{"formula": "AgInZrF8(1-20)", "sg": "P-1", "xc": "r2SCAN meta-GGA", "γ_surf [J/m2]": 0.5}